Task: estimate the PET-OMAD-S (machine-learned potential) result for Ca4SbS2Cl (space group I4/mmm) (keeping the Ca4AsS2Cl lattice).
Answer: bulk modulus B_0 63 GPa

Task: estimate the GGA-PBEsol result for LaKSeTe (space group R3m) (on the lattice of LaTlSeTe).
Answer: bulk modulus B_0 35 GPa

Q: What does SevenNet-l3i5 (machine-learned potential) give for Fe4CoMn4 (space group I4/mmm)?
A: The bulk modulus B_0 is 251 GPa.

Q: What does PET-OMat-S (machine-learned potential) give for Y2AgZn4Ga3 (space group P-4m2)?
A: The bulk modulus B_0 is 74 GPa.

Q: What does PET-OMat-S (machine-learned potential) give for V3Co4Ge4 (space group Immm)?
A: The bulk modulus B_0 is 166 GPa.

Task: estimate the GGA-PBEsol result for TaCo2 (space group C2/m).
Answer: bulk modulus B_0 256 GPa

Task: estimate the r²SCAN result for Ti3B2O (space group C2/m).
Answer: bulk modulus B_0 202 GPa

Task: estimate the PET-OMat-S (machine-learned potential) result for Ti4RuAu (space group P4/mmm).
Answer: bulk modulus B_0 139 GPa

Q: What does GGA-PBEsol give for HfTiP (space group P-62m)?
A: The bulk modulus B_0 is 176 GPa.

Task: estimate the GGA-PBEsol result for SrSnO3 (space group R-3).
Answer: bulk modulus B_0 118 GPa

Task: estimate the r²SCAN result for Cr4AgHgSe8 (space group F-43m).
Answer: bulk modulus B_0 72 GPa

Q: What does HSE give for Rb2SiH6 (space group Fm-3m)?
A: The bulk modulus B_0 is 18 GPa.

Q: What does CHGNet 0.3.0 (machine-learned potential) give for FeSeO4 (space group Cmcm) (remark: not the ground state; doubtful: it relaxed to a cell whose proportions differ from the given one's by over 8%)?
A: The bulk modulus B_0 is 63 GPa.

Task: estimate the MACE-MPA-0 (machine-learned potential) result for ScMn2Zn4 (space group I4/mmm) (remark: not the ground state).
Answer: bulk modulus B_0 64 GPa

Q: What does r²SCAN give for HfNbMnFe (space group F-43m)?
A: The bulk modulus B_0 is 207 GPa.

Q: What does GFN1-xTB (tight binding) give for Ga4SbAs3 (space group P63mc) (on the lattice of Ga4SbP3)?
A: The bulk modulus B_0 is 75 GPa.

Task: estimate the r²SCAN result for La2YBiO4Te2 (space group Amm2).
Answer: bulk modulus B_0 76 GPa

Q: What does HSE give for PtSi2 (space group Pnnm) (keeping the PtGe2 lattice)?
A: The bulk modulus B_0 is 94 GPa.

Task: estimate the DFT-LDA result for KTaO3 (space group Pm-3m).
Answer: bulk modulus B_0 221 GPa
When it is measured, the bulk modulus is 235 GPa (cubic perovskite, adiabatic).

Q: What does GGA-PBEsol give for VSn (space group P2_13)?
A: The bulk modulus B_0 is 135 GPa.

Task: estimate the GGA-PBEsol result for GeMoF6 (space group R-3).
Answer: bulk modulus B_0 10 GPa

Task: estimate the GGA-PBEsol result for Pd5Co2Sn (space group I4/mmm).
Answer: bulk modulus B_0 191 GPa

Q: What does GGA-PBEsol give for SrCaRu2O6 (space group C2/m)?
A: The bulk modulus B_0 is 173 GPa.

Task: estimate the PET-OMat-S (machine-learned potential) result for FeIrPdMn (space group I-4m2).
Answer: bulk modulus B_0 101 GPa